First-principles data

ZnIn2Se4 (I-4), +2% biaxial strain in the (001) plane
functional: PBE+D4
lowest optical-branch frequency at the BZ center (negative for an imaginary mode): 68.83 cm^-1